First-principles data

yttrium scandium niobium oxide (YScNb2O8) (P2, no. 3) / MACE-MPA-0 (machine-learned potential) / θD from the mean sound velocity 373.5 K
Cs2PbF2Cl2 (I4/mmm, no. 139) / PBEsol / θD from the mean sound velocity 163.8 K
silver aluminum fluoride (Ag2AlF5) (Immm, no. 71) / PBEsol / θD from the mean sound velocity 280.2 K
In4AgAu7Bi2Sb2 (Cm) / PET-OMAD-S (machine-learned potential) / θD from the mean sound velocity 120.7 K
Ca-Y-Zn compound CaYZn4 (Immm, no. 71) / PBEsol / θD from the mean sound velocity 313.6 K
Ba-Cu-Au-Zn compound Ba8Cu3Au3Zn2 (Fmm2, no. 42) / PET-OMAD-S (machine-learned potential) / θD from the mean sound velocity 135.0 K
LaYMg6 (P4/mmm) / HSE06 / θD from the mean sound velocity 333.6 K
MgHgTe2 (Pmn21) / r²SCAN / θD from the mean sound velocity 158.4 K